DFT results

Formula	Symmetry	System	Functional	Remark	Energy relative to the ferromagnetic start [meV per Mn atom]
BaSrMn2O6	P-6m2	spins alternating (0001) planes	DFT (PBE)	doubtful: it includes the strain energy of another functional's geometry	-187.0
L12 MnPt3	-	no spin	DFT (PBEsol)	doubtful: it includes the strain energy of another functional's geometry	1253
manganese diselenide	Pa-3, no. 205	no spin	DFT (PBE)	-	284.4
MnWO4	P2/c	no spin	DFT-LDA	doubtful: it includes the strain energy of another functional's geometry	357.9
2H-barium manganite	P6_3/mmc, no. 194	no spin	DFT (PBEsol)	-	471.3
ClMn2P	P3m1, no. 156	spins alternating (11-20) planes	TPSS	doubtful: it includes the strain energy of another functional's geometry	73.54
Na5MnO5	C2/c	spins alternating (001) planes	DFT (PBE)	doubtful: it includes the strain energy of another functional's geometry	0.73
FeB-type manganese monoboride	-	spins alternating (010) planes	DFT (PBEsol)	doubtful: it includes the strain energy of another functional's geometry	153.7
AgLiMn2O4	P2/m, no. 10	no spin	DFT (PBE)	doubtful	1177
strontium manganite	P6_3/mmc, no. 194	no spin	PBE+U	doubtful: it includes the strain energy of another functional's geometry	2645
manganese selenate	Cmcm, no. 63	spins alternating (001) planes	WC	doubtful: it includes the strain energy of another functional's geometry	-52.46
ClMnO3Sr2	P4/nmm, no. 129	no spin	rSCAN	doubtful: it includes the strain energy of another functional's geometry	2182
HfZrMn4	P63mc	no spin	DFT-LDA	doubtful: it includes the strain energy of another functional's geometry	-2.98
IMnSbSe2	C2/m, no. 12	no spin	DFT (PBE)	-	1413
Mn6InSb	P-6m2	spins alternating (0001) planes	DFT-LDA	doubtful: it includes the strain energy of another functional's geometry	-17.09
dimanganese phosphide	P-62m, no. 189	no spin	DFT (PBEsol)	doubtful: it includes the strain energy of another functional's geometry	111.2
MnTe	Fm-3m	spins alternating (111) planes	TPSS	doubtful: it includes the strain energy of another functional's geometry	-120.2
ThMn2	P63/mmc	spins alternating (11-20) planes	AM05	doubtful: it includes the strain energy of another functional's geometry	29.22
MnO8SnTa2	C2/m, no. 12	spins alternating (001) planes	LDA+U	doubtful: it includes the strain energy of another functional's geometry	-1.48
manganese tetraboride	Immm, no. 71	no spin	DFT-LDA	doubtful: it includes the strain energy of another functional's geometry	16.56
MgMn4O8	R-3m, no. 166	no spin	r2SCAN meta-GGA	doubtful: it includes the strain energy of another functional's geometry	1576
MgMn6Sn6	P6/mmm	spins alternating (10-11) planes	r2SCAN meta-GGA	doubtful: it includes the strain energy of another functional's geometry	24.26
MnSO4	Cmcm	no spin	PBE+U	doubtful: it includes the strain energy of another functional's geometry	4666
LaMn3Si2	P6/mmm, no. 191	no spin	DFT (PBE)	doubtful: it includes the strain energy of another functional's geometry	262.5